DFT results

formula & case & theory & remark & isotropic ⁶⁹Ga hyperfine coupling a [MHz] & axial ⁶⁹Ga hyperfine coupling b (A∥ = a + 2b) [MHz] \\
\hline
wurtzite GaN & scandium substitutional on gallium adjacent to an interstitial fluorine atom (Sc_{Ga}–F_{i}), charge 0, spin 1/2, about Cs symmetry, nucleus: Ga with 4 N at 1.95 Å, 1.95 Å from the atom with the most spin, mean of 2 alike & PBEsol on HSE06 geometries & this charge is never the stable one; the isotropic part lacks core polarization & -67.1 & -1.42 \\